DFT results

We ran r²SCAN with semicore states on an O atom (bonded to 2 Ga and 1 Zn at 1.83 to 1.95 Å) in underdense amorphous InGaZnO4 of density 4.75 g/cm³ (defect-free, quenched sample 8) (remark: such values missed their lab check; a learned potential made the glass; the sign means little, as η is near 1) and found that its quadrupole coupling C_Q of ¹⁷O is -5.10 MHz.